Relaxed structures from a DFT study of the reaction AlH(CH3)2* → Al(CH3)2* + H* on Al-terminated Al3Ti(110) precovered with 10.0 Cl per nm²

They can include metastable forms and reference structures, such as a clean host or a free molecule. Learned potentials proposed many of the starting structures, and made any amorphous part.

A slab (Al66Cl14Ti18), relaxed in rev-vdW-DF2 with the first 48 atoms held:
98
Lattice="10.842 0 0 -2.7105 12.9145 0 0 0 27.5" pbc="T T F"
Al 1.355 2.152 6
Al 4.066 2.152 6
Al 6.776 2.152 6
Al 9.487 2.152 6
Al -1.355 6.457 6
Al 1.355 6.457 6
Al 4.066 6.457 6
Al 6.776 6.457 6
Al -1.355 10.762 6
Al 1.355 10.762 6
Al 4.066 10.762 6
Al 6.776 10.762 6
Al 0 0 7.355
Ti 2.711 0 7.355
Al 5.421 0 7.355
Ti 8.132 0 7.355
Ti 0 4.305 7.355
Al 2.71 4.305 7.355
Ti 5.421 4.305 7.355
Al 8.132 4.305 7.355
Al 0 8.61 7.355
Ti 2.711 8.61 7.355
Al 5.421 8.61 7.355
Ti 8.131 8.61 7.355
Al 1.355 2.152 8.71
Al 4.066 2.152 8.71
Al 6.776 2.152 8.71
Al 9.487 2.152 8.71
Al -1.355 6.457 8.71
Al 1.355 6.457 8.71
Al 4.066 6.457 8.71
Al 6.776 6.457 8.71
Al -1.355 10.762 8.71
Al 1.355 10.762 8.71
Al 4.066 10.762 8.71
Al 6.776 10.762 8.71
Ti 0 0 10.066
Al 2.711 0 10.066
Ti 5.421 0 10.066
Al 8.132 0 10.066
Al 0 4.305 10.066
Ti 2.71 4.305 10.066
Al 5.421 4.305 10.066
Ti 8.132 4.305 10.066
Ti 0 8.61 10.066
Al 2.711 8.61 10.066
Ti 5.421 8.61 10.066
Al 8.131 8.61 10.066
Al 1.353 6.466 11.334
Al 6.764 2.174 11.428
Al 4.064 6.436 11.36
Al -1.362 6.492 11.442
Al -1.343 10.763 11.391
Al 6.778 10.763 11.366
Al 4.078 2.132 11.456
Al 1.394 2.16 11.514
Al 9.457 2.16 11.481
Al 6.751 6.465 11.495
Al 1.341 10.732 11.497
Al 4.083 10.742 11.493
Ti -0.03 4.396 12.708
Al 2.679 4.48 12.746
Ti 2.708 8.587 12.711
Ti 8.133 8.63 12.728
Ti 5.387 4.316 12.82
Al 0.012 8.546 12.811
Al 5.424 8.584 12.842
Al -2.669 12.907 12.842
Ti 5.44 12.874 12.75
Al 8.086 4.457 12.891
Ti 0.004 12.851 12.874
Al 2.699 12.872 12.873
Al 3.36 2.254 14.035
Al 1.297 6.499 14.041
Al 4.075 6.528 14.049
Al 6.824 10.685 14.027
Al 7.037 2.045 14.05
Al -1.256 10.652 14.06
Cl -0.149 2.91 14.591
Al -1.113 5.639 14.829
Al 6.518 5.804 14.808
Al 4.437 11.699 14.846
Al 9.319 0.993 14.859
Cl 2.777 9.847 14.868
Cl 8.167 7.521 14.971
Al 1.147 11.716 15.111
Cl 5.247 2.93 15.188
Al 1.753 0.603 15.377
Cl 2.688 6.442 15.945
Cl -0.318 9.757 15.957
Cl 5.894 10.307 16.141
Cl 8.055 2.331 16.237
Cl 2.373 2.709 16.195
Cl 3.224 12.461 16.542
Cl 10.645 0.257 16.584
Cl -0.872 5.449 16.937
Cl 6.288 5.63 16.929
Cl 0.218 12.596 17.128
